Computed values

DFT-PBEsol gives Al₅Co₂Ti (I4/mmm) a DOS within ~0.4 eV of E_F of 0.494 states/eV per atom.
DFT-r2SCAN gives neutral V(Hf) (next to 1 N and 2 O) in Hf₄NO (P1̄) (supercell size: 36 atoms) a DOS within ~0.4 eV of E_F of 0.475 states/eV per atom.
optPBE-vdW gives SnPdF₆ (P3̄1c) (remark: doubtful: the average over energy may be far from the value at the Fermi level itself, and can even change the other way) a DOS within ~0.4 eV of E_F of 0.620 states/eV per atom.
r2SCAN+SOC gives Hg substituting for Al (6-fold site) in Ba3Mg2Al7 (R-3m) (1 in 28) a DOS within ~0.4 eV of E_F of 0.432 states/eV per atom.
DFT-PBEsol predicts that Ir₂UGe₂ (I4/mmm) (remark: not the ground state) has a DOS within ~0.4 eV of E_F of 1.545 states/eV per atom, a spin polarization near the Fermi level of 65.34 % and a maximum spin magnetic moment on a single atom of 1.959 μ_B.
MS0 gives neutral Hf(Ta) (next to 4 Hf, 4 Si and 7 Ta) in Ta₃HfSi₂ (Fmm2) (supercell size: 36 atoms) a DOS within ~0.4 eV of E_F of 0.539 states/eV per atom.
HSE03 predicts that AuSrSi (P3m1) has a DOS within ~0.4 eV of E_F of 0.473 states/eV per atom.
DFT (LDA) predicts that neutral V(Se) (site 1 of 2) in WNbS₃Se (P3m1) (supercell size: 48 atoms) (remark: doubtful: the cells may differ in a second way, such as a distortion that only some of them made, so their differences needn't come from the stated change) has a DOS within ~0.4 eV of E_F of 0.415 states/eV per atom.